Computed values

When an O atom (neighbours Ga at 1.85 Å (which has 4 O), Zn at 1.91 Å (3 O), Zn at 2.06 Å (4 O), Zn at 2.08 Å (3 O); 3.04 Å from the defect) at an O vacancy (charge 0; the missing O was bonded to 1 Ga and 3 Zn; nearest metals Ga at 1.6 Å, Zn at 1.7 Å, Zn at 2.5 Å, Zn at 2.6 Å and Zn at 3.7 Å) in amorphous InGaZnO₄ with a low mass density of 5.24 g cm⁻³ is calculated with HSE06 ΔSCF on r2SCAN geometries (remark: not checked against measurements; a learned potential made the glass), the core-level O 1s binding-energy shift (relative to its element's mean in the defect-free film) is 0.60 eV.